monoclinic HfO2 [No. 14], W substituting for Hf (WHf), total magnetization (μB): 1 for q = +1, 2 for q = 0 by DD-r2SCAN (remark: the host also self-traps holes; such values missed their lab check) -> PL FWHM (0 K, hole capture, initial charge 0) 0.54 eV
beta-Ga2O3, Pt substituting for Ga (PtGa), Ga site, CN = 6 (O), d_avg = 2.00 Å, M = 1 μB (q = 0), 0 μB (q = -1) by DD-r2SCAN (remark: a lower electronic state was found; the host also self-traps holes; such values missed their lab check) -> PL FWHM (0 K, hole capture, initial charge -1) 0.57 eV
Si, N interstitial (N_i), M_tot = 1 μ_B at q = 0, M_tot = 0 μ_B at q = -1, metastable state at q = 0 by hybrid DFT (HSE06) (remark: such values missed their lab check) -> emission bandwidth at 0 K for electron capture by a center of charge 0 0.11 eV, PL FWHM (0 K, hole capture, initial charge -1) 0.09 eV
β-Si3N4, Os substituting for Si (OsSi), M_tot = 1 μ_B at q = -1, M_tot = 0 μ_B at q = -2, metastable state at q = -2 by DD-r2SCAN (remark: one charge is never the lowest (negative U); a lower electronic state was found; such values missed their lab check) -> emission bandwidth at 0 K for electron capture by a center of charge -1 0.48 eV, PL FWHM (0 K, hole capture, initial charge -2) 0.50 eV
corundum (Al2O3), Os substituting for Al (OsAl), total magnetization (μB): 2 for q = +1, 1 for q = 0 by HISS (remark: such values missed their lab check) -> emission bandwidth at 0 K for electron capture by a center of charge +1 0.75 eV, PL FWHM (0 K, hole capture, initial charge 0) 0.73 eV
GaN, vacancy-Si pair (VN–SiGa), total magnetization (μB): 0 for q = +2, 1 for q = +1 by HISS (remark: the pair isn't bound at some charges; such values missed their lab check) -> emission bandwidth at 0 K for electron capture by a center of charge +2 0.39 eV, PL FWHM (0 K, hole capture, initial charge +1) 0.40 eV
HfZrO4 [Pc], Pt on Hf's site, net spin 1 μB at charge -1 and 0 μB at charge -2, in a metastable form at charge -2 by DD-r2SCAN (remark: one vibration describes it poorly; the host also self-traps holes; such values missed their lab check) -> PL FWHM (0 K, hole capture, initial charge -2) 0.48 eV
4H-SiC [P63mc], Mo on Si's site, on the quasi-cubic site of Si, net spin 2 μB at charge 0 and 3 μB at charge -1 by hybrid DFT (HSE06) (remark: the spin is unsure; such values missed their lab check) -> PL FWHM (0 K, hole capture, initial charge -1) 0.37 eV